DFT results

At the HSE06 level, substitutional tellurium on the phosphorus site paired with the gallium vacancy in zinc-blende gallium monophosphide in No. 216 (charge -1, spin 1/2, about Cs symmetry, nucleus: P with 3 Ga at 2.35 Å, with the most spin) (remark: the isotropic part lacks core polarization) shows a principal ³¹P hyperfine value (smallest in size) of 180 MHz, a principal ³¹P hyperfine value (middle in size) of 180 MHz and a principal ³¹P hyperfine value (largest in size) of 833 MHz.

According to HSE06, substitutional nitrogen on the phosphorus site paired with the phosphorus vacancy in zinc-blende indium monophosphide in No. 216 (charge 0, spin 1/2, about C1 symmetry, nucleus: P with 4 In at 2.54 to 2.58 Å, 6.64 Å from the atom with the most spin) (remark: this charge is never the stable one; the isotropic part lacks core polarization) has a principal ³¹P hyperfine value (smallest in size) of 62.0 MHz, a principal ³¹P hyperfine value (middle in size) of 63.1 MHz and a principal ³¹P hyperfine value (largest in size) of 84.1 MHz.